Calculations on Sb (space group Pm-3m) with PW91 yield a mean Fermi velocity of 16.24 10⁵ m/s.
Calculations on Cl4Ge3P4Zn3 (space group Imm2) with DFT-PBE yield a lattice constant a of 7.556 Å, a lattice constant b of 8.104 Å, a lattice constant c of 10.30 Å, a density of 3.580 g/cm³ and a mean distance to the nearest neighbour of 2.418 Å.